Crystal	Theory	Remark	ΔE_diss(0 K) [eV]
reaction Sr(OH)(g) → Sr(g) + OH(g)	ωB97M-V//ωB97X-D3(BJ)	not checked against measurements	3.93
gas-phase bond fission of LaCl₂(NCO) yielding LaCl(NCO) + Cl	PBE0-D3(BJ)//ωB97X-D3(BJ)	not checked against measurements	5.25